First-principles data

Task: estimate the r2SCAN+rVV10 result for Rb2PtBr2Cl4 (I4/mmm).
Answer: hole mass (in the ab plane) 2.8 m_e and hole mass (along c) 1.1 m_e

Task: estimate the r2SCAN+U+rVV10 result for monoclinic Rb2WCl6 (#12).
Answer: hole mass (along b) 2.5 m_e, hole mass (along c) 4.6 m_e and hole mass (normal to the bc plane) 46 m_e

Q: What does r2SCAN+U give for trigonal SrCoRuO6 (#149)?
A: The hole mass (in the ab plane) is 4.7 m_e and the hole mass (along c) is 7.3 m_e.

Q: What does r²SCAN give for PbY6O12 (P-1)?
A: The hole mass (at 4° from [011]) is 1.8 m_e, the hole mass (at 9° from [1−11]) is 5.4 m_e and the hole mass (at 24° from the normal to the bc plane) is 8.0 m_e.

Task: estimate the r2SCAN+rVV10 result for triclinic C16H12F3NO3 (#2).
Answer: hole mass (at 4° from a) 6.7 m_e and hole mass (at 6° from b) 31 m_e

Q: What does r²SCAN give for orthorhombic NaB13C2 (#74)?
A: The hole mass (along c) is 1.0 m_e, the hole mass (along b) is 1.1 m_e and the hole mass (along a) is 1.6 m_e.

Task: estimate the r2SCAN+U result for orthorhombic Sr2YCu2CoO7 (#69).
Answer: hole mass (along b) 0.40 m_e and hole mass (along a) 0.41 m_e

Task: estimate the r²SCAN result for monoclinic CaSn2F6 (#15).
Answer: hole mass (along b) 0.79 m_e, hole mass (at 4° from [10−1]) 2.0 m_e and hole mass (at 28° from [101]) 4.9 m_e

Q: What does r2SCAN+rVV10 give for tetragonal MgZnSn2As4 (#82)?
A: The hole mass (in the ab plane) is 0.45 m_e and the hole mass (along c) is 0.45 m_e.

Task: estimate the r²SCAN result for Li6CuB4O10 (P1).
Answer: hole mass (at 24° from [1−10]) 4.6 m_e and hole mass (at 13° from the normal to the ab plane) 39 m_e

Q: What does r²SCAN give for monoclinic Sr3B2S6 (#15)?
A: The hole mass (at 29° from c) is 0.76 m_e and the hole mass (along b) is 1.2 m_e.

Q: What does r²SCAN give for monoclinic Os2AsP3 (#6)?
A: The hole mass (at 5° from a) is 0.84 m_e, the hole mass (along b) is 1.1 m_e and the hole mass (at 5° from the normal to the ab plane) is 1.7 m_e.

Task: estimate the r2SCAN+rVV10 result for C6H10S (C2/c).
Answer: hole mass (at 16° from [101]) 4.8 m_e, hole mass (along b) 11 m_e and hole mass (at 19° from [10−1]) 29 m_e

Q: What does r2SCAN+rVV10 give for hexagonal Cs3Nb2Cl9 (#194)?
A: The hole mass (in the ab plane) is 3.4 m_e and the hole mass (along c) is 16 m_e.

Q: What does r2SCAN+rVV10 give for tetragonal OsOCl3 (#136)?
A: The hole mass (in the ab plane) is 33 m_e and the hole mass (along c) is 0.41 m_e.

Q: What does r2SCAN+rVV10 give for orthorhombic RbMnPuS3 (#63)?
A: The hole mass (along a) is 0.42 m_e, the hole mass (along c) is 4.3 m_e and the hole mass (along b) is 25 m_e.

Q: What does r2SCAN+rVV10 give for C9H12Cl2N4 (P-1)?
A: The hole mass (along [1−10]) is 1.9 m_e and the hole mass (at 5° from c) is 16 m_e.

As measured, CdTe (zincblende, F-43m) has a hole mass of 0.66 m_e (77 K) and a hole mass of 0.75 m_e.
Q: What does r2SCAN+rVV10 give for orthorhombic CdTe (#59)?
A: The hole mass (along a) is 0.46 m_e, the hole mass (along c) is 0.65 m_e and the hole mass (along b) is 1.0 m_e.

Task: estimate the r2SCAN+rVV10 result for monoclinic OsSe2Br12 (#12).
Answer: hole mass (at 2° from a) 4.0 m_e and hole mass (along b) 8.6 m_e

Q: What does r2SCAN+rVV10 give for orthorhombic GeSCl2 (#52)?
A: The hole mass (along b) is 2.0 m_e, the hole mass (along a) is 7.2 m_e and the hole mass (along c) is 7.8 m_e.

Q: What does r²SCAN give for monoclinic SrBiO(BO3) (#14)?
A: The hole mass (at 11° from c) is 0.96 m_e, the hole mass (at 11° from the normal to the bc plane) is 6.8 m_e and the hole mass (along b) is 8.3 m_e.

Q: What does r²SCAN give for K2Hg(SO4)2 (R-3m)?
A: The hole mass (in the ab plane) is 3.5 m_e and the hole mass (along c) is 7.5 m_e.

Task: estimate the r²SCAN result for ZnIn2GeN4 (I-42m).
Answer: hole mass (in the ab plane) 1.1 m_e and hole mass (along c) 0.94 m_e

Task: estimate the r²SCAN result for orthorhombic RbCdGaF6 (#74).
Answer: hole mass (along a) 1.4 m_e, hole mass (along b) 38 m_e and hole mass (along c) 38 m_e